{"formula": "the aqueous oxidation of the Si-H bond of SiH2F-H by H2O2", "case": "3 further explicit waters, etchant at 1 mol/L, multistep oxidation", "xc": "ωB97M-V/SMD//B3LYP-D4", "remark": "this method missed its lab check", "Gibbs energy of the reactant complex relative to the separated reactants (25 °C) [kJ/mol]": 22.8, "Gibbs energy of the first intermediate relative to the separated reactants (adduct, 25 °C) [kJ/mol]": 16.6, "Gibbs energy of the second transition state relative to the separated reactants (2 H transfers, 25 °C) [kJ/mol]": 48.2, "Gibbs energy of the second intermediate relative to the separated reactants (adduct, 25 °C) [kJ/mol]": 39.5, "Gibbs energy of the third transition state relative to the separated reactants (Si-O forms, H-O forms, Si-H breaks and O-O breaks, 25 °C) [kJ/mol]": 101.3, "Gibbs energy of the product complex relative to the separated reactants (25 °C) [kJ/mol]": -430.9}
{"formula": "aqueous species In(CH2N5)(CH3N5)(OH)(H2O)3⁺", "case": "octahedral, singlet, ligand bound by 2 ring N, protonated at ring N; ligand, in any protonation state: 5-aminotetrazolate", "xc": "ωB97M-V/SMD//B3LYP-D4 with no outer waters", "intrinsic atomic orbital charge on In [e]": 1.54, "intrinsic atomic orbital charge on the CH2N5 ligand [e]": -0.59, "intrinsic atomic orbital charge on the CH3N5 ligand [e]": 0.23, "mean intrinsic atomic orbital charge per water ligand [e]": 0.13, "intrinsic atomic orbital charge on the hydroxide ligand [e]": -0.58, "intrinsic atomic orbital charge on the most positive H [e]": 0.436}
{"formula": "hydroxylated m-HfO2(-111) with terminal and bridging OH coverages of 2.3 and 2.3 nm⁻²", "case": "surface O atom (bonded to Hf, and to Si of the adsorbate; accepting an H bond from O; level with the adsorbate-free surface's top heavy atom) beside the adsorbed product of the step O-H* + Si(nPr)Cl3 → O-Si(nPr)Cl2* + HCl, areal coverage of 0.76 per square nanometer", "xc": "r2SCAN+rVV10", "remark": "the product may have lower forms", "bond length O-Hf [Å]": 2.05, "bond length O-Si (to the adsorbate) [Å]": 1.64, "hydrogen-bond length from H to its acceptor (accepted from O) [Å]": 1.87}
{"formula": "clean Mo(110) surface", "case": "C atom (bonded to H, 2 C and Ru; one of 4 alike) of intact adsorbed Ru(EtCp)2, areal coverage of 0.89 per square nanometer", "xc": "r2SCAN ΔSCF on r2SCAN+rVV10 geometries", "remark": "not checked against measurements; partly dissociated, with a bond stretched by over 18%", "core-level C 1s binding-energy shift (relative to C bonded to H, 2 C and Ru in gaseous Ru(EtCp)2, 1.43, 1.43 and 2.18 Å from its heavy neighbours, after adding the adsorbate-free surface's work function) [eV]": -0.72, "initial-state part of the C 1s shift (relative to C bonded to H, 2 C and Ru in gaseous Ru(EtCp)2, 1.43, 1.43 and 2.18 Å from its heavy neighbours, after adding the adsorbate-free surface's work function) [eV]": 1.35, "final-state (screening) part of the C 1s shift (relative to C bonded to H, 2 C and Ru in gaseous Ru(EtCp)2, 1.43, 1.43 and 2.18 Å from its heavy neighbours, after adding the adsorbate-free surface's work function) [eV]": -2.07}